r2SCAN meta-GGA gives Ti segregated at the Σ7 (321)[-111] symmetric tilt grain boundary in fcc Ir (substituting on the most open Ir site, one solute atom per 0.83 nm²) (remark: this method missed its lab check) a dopant or impurity segregation energy, bulk Ir substitutional site as zero (negative if trapped) of 0.01 eV.